Task: estimate the HSE06-D3(BJ)//r²SCAN+rVV10 result for the etch step (*Si)3Si• + CH2F2(g) → (*Si)3SiF + CH2F(g) (the dangling bond taking F from CH2F2) on H-terminated Si(111) (one H per surface Si atom) (1.15 nm² surface cell) (remark: its k-points omit Γ, so the gap may be too wide).
Answer: computed gap of the thin slab with its surface states (before the step) 1.50 eV, highest occupied level of the slab (before the step, relative to vacuum) -5.30 eV, lowest unoccupied level of the slab (before the step, relative to vacuum) -3.79 eV, computed gap of the thin slab with its surface states (at the transition state) 0.85 eV, computed gap of the thin slab with its surface states (after the step, with any gaseous product gone) 1.84 eV and highest occupied level of the slab (after the step, with any gaseous product gone, relative to vacuum) -5.50 eV